At the hybrid DFT (HSE06) level, Li9Fe6V(PO4)8 (space group Pm, no. 6) shows a calculated E_g^dir of 2.17 eV, a crystal density of 3.48 g cm⁻³ and a signed distance to the hull of all other phases (positive above) of 7 meV/atom.
According to DFT (r2SCAN), Ni9Sn (space group P-3m1, no. 164) (remark: the magnetic order is undecided) has a magnetization M of 0.00 Bohr magnetons per atom.
At the DFT (r2SCAN) level, Ga3VO7 (space group R3m) shows an electronic part of the relative permittivity at the r²SCAN level of 3.88.
At the r²SCAN+rVV10 level, WBi3 (space group Pmma) shows a mean atomic volume of 29.2 Å³/atom.
According to r²SCAN+rVV10, Nb2Te5 (space group P2/m, no. 10) has an E_f of -0.44 eV per atom.
At the DFT (r2SCAN) level, Ba2SmMgN3 (space group P2_12_12_1, no. 19) shows a crystal density of 5.92 g cm⁻³ and a signed distance to the hull of all other phases (positive above) of 94 meV/atom.
According to DFT (r2SCAN), In2SiO5 (space group C2/m, no. 12) has an E_f of -2.20 eV per atom.
According to r²SCAN+U, Fe2TiO4 (space group C2/m, no. 12) has an E_f of -2.25 eV per atom. In the lab, Fe2TiO4 (Fd-3m) shows a formation enthalpy of -1515 kJ/mol, or -2.2435 eV/atom (298 K).
According to DFT (r2SCAN), Li3CaCuS3 (space group R3m) has a mean atomic volume of 16.7 Å³/atom.
At the r²SCAN+rVV10 level, BiMg3O5 (space group P1, no. 1) shows a crystal density of 5.60 g cm⁻³, a signed distance to the hull of all other phases (positive above) of 99 meV/atom and a cohesive energy E_c of 4.78 eV per atom.
At the DFT (r2SCAN) level, Cu13Si12O12 (space group C222) (no spin) shows a mean atomic volume of 13.5 Å³/atom.
According to DFT (r2SCAN), Mn3Ru3Sn2 (space group P-6m2, no. 187) has an E_f of -0.04 eV per atom.
According to DFT-PBEsol, FeRhAl2(110) (space group P4/mmm, no. 123) has a surface formation energy of 2.36 J m⁻².
At the DFT (r2SCAN) level, Ni2Pd3 (space group I4/mmm, no. 139) shows a signed distance to the hull of all other phases (positive above) of 22 meV/atom and a DOS(E_F) of 0.83 per eV per atom.
At the r²SCAN+U level, KBaMnFeVO5(PO4) (space group C2/m, no. 12) shows a mean atomic volume of 14.6 Å³/atom.
At the hybrid DFT (HSE06) level, P3N5 (space group Pnnm, no. 58) shows a calculated energy gap of 3.44 eV. In experiments on P3N5 (amorphous), the optical gap is 5.1 eV (film, approximate value).
At the r²SCAN+rVV10 level, ThSi (space group Fm-3m, no. 225) shows an E_f of -0.69 eV per atom. As measured, ThSi (Pnma) has a formation enthalpy of -126 kJ/mol (298 K).
At the r²SCAN-L level, Cs4(CN)Br3 (space group Aem2, no. 39) (element: C) shows a site-averaged σ_iso(¹³C) of 8.9 ppm and an intersite spread of σ_iso(¹³C) of 0 ppm.
According to r²SCAN+rVV10, FeGa2S5 (space group Pnnm, no. 58) has a calculated energy gap of 0.00 eV.
According to DFT (r2SCAN), RbNaCoMnSe3 (space group P-1, no. 2) has a crystal density of 3.71 g cm⁻³, a signed distance to the hull of all other phases (positive above) of 43 meV/atom and a cohesive energy E_c of 3.44 eV per atom.
At the r²SCAN+rVV10 level, ZnMn2SiS5 (space group Pmn2_1, no. 31) shows a crystal density of 3.37 g cm⁻³, a signed distance to the hull of all other phases (positive above) of 54 meV/atom and a cohesive energy E_c of 4.12 eV per atom.
According to DFT (r2SCAN), Pt2Rh3O7 (space group P3, no. 143) has an E_f of -0.70 eV per atom.
According to DFT (r2SCAN), La3ZrN4 (space group P6_3/mmc, no. 194) has a magnetization M of 0.00 Bohr magnetons per atom.
At the r²SCAN+rVV10 level, NbFeNiAs (space group R3m, no. 160) shows a mean atomic volume of 13.3 Å³/atom.